First-principles data

At the r2SCAN+rVV10 level, Tl$_{3}$TeCl [No. 12] shows a conduction-band effective mass of 0.49 m0. When unstrained MgTe (β, wurtzite, P63mc) is measured, the static permittivity is 6.1. According to LDA, wurtzite magnesium telluride [No. 186] ([11$\bar{2}$0] axis strained uniaxially by -1%) has a static dielectric constant κ of 8. According to r2SCAN, ZnGa2S2Te2 [C2] has a conduction-band effective mass of 0.25 m0. At the HSE06 level, Ba$_{2}$CuNiO$_{4}$ [No. 12] (remark: without LO-TO splitting) shows a highest phonon wavenumber at q = 0 (without LO–TO splitting) of 581 1/cm. At the HSE06 level, Ga$_{2}$Sc$_{3}$N$_{5}$ [No. 160] shows a calculated E$_{g}$^dir of 3.343 eV. At the PBEsol level, LaAgN [P4/nmm] shows a calculated band gap E$_{g}$ of 0.0 eV. According to HSE06, RhCu2 [P-62m] (remark: doubtful) has a mean atomic volume of 13 Å^3/atom. According to TM, Ac$_{2}$AlInTe$_{4}$ [No. 6] has a directional harmonic mean hole mass ⟨1/m$_{h}$*⟩⁻¹ of 0.291 m0. According to HSE06, InAl$_{2}$PAs$_{2}$ [No. 71] has a lowest zone-center optical phonon frequency (negative if imaginary) of 83.94 1/cm. At the MACE-MPA-0 (machine-learned potential) level, Na$_{2}$RuZnC$_{6}$N$_{6}$ [No. 225] shows a speed of sound (longitudinal, polycrystalline) of 6.181 km s⁻¹, a speed of sound (shear waves, polycrystal) of 2.095 km s⁻¹ and a Θ$_{D}$ (elastic) of 266.3 K. At the revPBE0 level, KCsO [No. 129] shows a calculated E$_{g}$^dir of 3.194 eV. At the LDA level, BaZnO2 [Cmcm] (-0.5% biaxial strain in the (001) plane) shows a calculated E$_{g}$^dir of 2.493 eV. At the PET-MAD-S 1.6 (machine-learned potential) level, K$_{2}$NaH$_{3}$F$_{6}$ [No. 12] shows a mean atomic volume of 15 Å^3/atom. According to TM, BaCaPtGa [No. 160] (remark: doubtful: it includes the strain energy of another functional's geometry) has a heat of formation of -0.6 eV per atom. At the AM05 level, Rb$_{2}$Ag$_{2}$ThO$_{4}$ [No. 12] (at the lattice parameters of Rb$_{2}$Na$_{2}$ThO$_{4}$) shows a calculated band gap E$_{g}$ of 1.3 eV. At the PBEsol level, NaMgCuF6 [P312] (remark: doubtful) shows a conduction-band effective mass of 6.26 m0. At the MACE-MPA-0 (machine-learned potential) level, ThCr2Si2-type SrCo$_{2}$Si$_{2}$ ((001) in-plane biaxial strain of -1%) (remark: without LO-TO splitting) shows a highest phonon wavenumber at q = 0 (without LO–TO splitting) of 330 1/cm. At the MACE-MPA-0 (machine-learned potential) level, CaTiZnGa [No. 216] shows a Hill-averaged shear modulus G$_{H}$ of 13.01 GPa, a Hill-averaged Young's modulus of 36.21 GPa, a C$_{11}$ of 79.86 GPa, a C$_{12}$ of 43.86 GPa, a C$_{44}$ of 10.44 GPa and a ν (Hill average) of 0.392. According to r2SCAN, Mg$_{2}$CdZnTe$_{4}$ [No. 38] has a mean atomic volume of 33 Å^3/atom. At the HSE06+D3(BJ) level, GaAlTeS [No. 156] ((0001) in-plane biaxial strain of -1.6%) shows a calculated E$_{g}$^dir of 1.611 eV. At the r2SCAN+D4 level, silver gallium telluride [No. 166] (at the lattice parameters of InGaTe$_{2}$) shows a density of states within about 0.2 eV of the Fermi energy of 0.560 states/eV per atom and an avg. Fermi velocity v$_{F}$ of 5.616 10⁵ m/s. According to r2SCAN+D4, MgCd$_{3}$SeTe$_{3}$ [No. 160] has a directional harmonic mean hole mass ⟨1/m$_{h}$*⟩⁻¹ of 0.279 m0. According to PET-MAD-S 1.6 (machine-learned potential), MgScZnPt [No. 99] has a Hill-averaged shear modulus G$_{H}$ of 38.91 GPa, a Hill-averaged Young's modulus of 100.2 GPa, a C$_{11}$ of 108.2 GPa, a C$_{12}$ of 75.14 GPa, a C$_{13}$ of 58.50 GPa and a C$_{33}$ of 106.3 GPa. At the r2SCAN level, YAl$_{3}$N$_{4}$ [No. 160] shows a static dielectric constant κ of 11.